Computed values

According to LDA on rescaled PBEsol geometries, the step running along the [001] direction on the (110) facet of copper (No. 225) (no reconstruction, monolayer-high) (remark: the same calculation in r2SCAN+rVV10 missed its lab check; not converged with the slab's thickness or the k-mesh; sensitive to numerical error, as the lowest step costs so little) has a ratio of step energies (this one's per length to that of the step along [1-10]) of 13.69.
At the r²SCAN-D4//ωB97X-D3(BJ) level, the gas-phase dissociative electron attachment e⁻ + Hf(OMe)4(thf) → Hf(OMe)4⁻ + THF (thf: tetrahydrofuran) (remark: not checked against measurements) shows a thermochemical threshold energy at 0 K of 1.16 eV.
According to HSE06+D3(BJ), hafnium on the molybdenum site near the a-HfO₂/1L-MoS₂ interface (3.0 Å deep in single-layer MoS₂ (interface 2), S-coordinated site, CN = 6) (remark: one site in one model) has a transition level above valence band of monolayer MoS2 (-1/-2) of 1.16 eV, a transition level below conduction band of monolayer MoS2 (-1/-2) of 0.96 eV, a transition level above valence band of amorphous HfO2 (-1/-2) of 2.08 eV and a transition level below conduction band of amorphous HfO2 (-1/-2) of 3.48 eV.
At the r²SCAN+rVV10//rev-vdW-DF2 level, the NiSi₂(111) surface reaction SiH₃Cl* → SiH₃* + Cl* (Si-terminated slab, 15.6 at./nm² of preadsorbed Si) (supercell area of 1.15 nm²) (remark: the same calculation in rev-vdW-DF2 missed its lab check on clean surfaces' barriers) shows an activation barrier from the adsorbed reactant of 0.79 eV, an energy of the transition state relative to the gas-phase reactant of 0.52 eV and an energy of the transition state less that on the clean surface, both relative to the gas of 0.21 eV.